We ran r²SCAN on an O vacancy with added N near the interface of monoclinic HfO2(001) on amorphous SiO2 (0.5 Å into the monoclinic HfO2 from interface 2) (remark: one site in one model; the same calculation in HSE06 missed its lab check) and found that its (0/-1) charge transition level above the VBM of monoclinic HfO2 is 1.45 eV.

We ran RPBE on r2SCAN geometries on vanadium diffusion via vacancies in Ti2N (space group P4_2/mnm) (Ti sublattice, paired with V_Ti, rich limits at the elemental references or the onset of spontaneous vacancy formation, other compounds not considered) (remark: the same calculation in r2SCAN missed its lab check; diffusion in real samples may be far faster) and found that its Ea for diffusion, equilibrium cv, Ti-rich is 6.01 eV and its Ea for diffusion, equilibrium cv, N-rich is 4.23 eV.